DFT results

Within harmonic transition-state theory on r2SCAN+rVV10//rev-vdW-DF2, the elementary step Ru(CH3)Cl3* + * → RuCl3* + CH3* on Ru(0001) (remark: the same calculation in rev-vdW-DF2 missed its lab check on barriers; further bonds break past the saddle) is found to have a lg(k$_{fwd}$/s⁻¹) at 200 °C of 8.3, a lg(k$_{fwd}$/s⁻¹) at 300 °C of 9.2, a lg(k$_{fwd}$/s⁻¹) at 400 °C of 9.8 and a lg(k$_{rev}$/s⁻¹) at 300 °C, site-normalised, unit coverages of 9.4. N$_2$H$_4$(ads) → 2 NH$_2$(ads) on Mo(110) with 8.0 preadsorbed O atoms per nm² (supercell area of 1.12 nm²) was studied in harmonic transition-state theory on RPBE//rev-vdW-DF2, where its lg(k$_{fwd}$/s⁻¹) at 200 °C equals 7.4, its lg(k$_{fwd}$/s⁻¹) at 300 °C equals 8.3, its lg(k$_{fwd}$/s⁻¹) at 400 °C equals 9.0 and its lg(k$_{rev}$/s⁻¹) at 300 °C, site-normalised, unit coverages equals -9.6. Within harmonic transition-state theory on RPBE//rev-vdW-DF2, the reaction Rh(CH2CHCH2)3* + H* → Rh(CH2CHCH2)2* + CH3CHCH2* on Rh(211) (remark: the saddle is only one stage's, and another may be higher; DFT didn't follow the whole path) is found to have a log10 of the site-normalized forward rate constant in s⁻¹ at unit coverages, 200 °C of -1.4, a log10 of the site-normalized forward rate constant in s⁻¹ at unit coverages, 300 °C of 1.0, a log10 of the site-normalized forward rate constant in s⁻¹ at unit coverages, 400 °C of 2.7 and a lg(k$_{rev}$/s⁻¹) at 300 °C, site-normalised, unit coverages of -8.4.